Ca70Mg30 metallic glass was studied in DFT (r2SCAN) (remark: a learned potential made the glass; this method failed its lab check), where its total thermal conductivity (600 K) equals 23.3 W/(m K).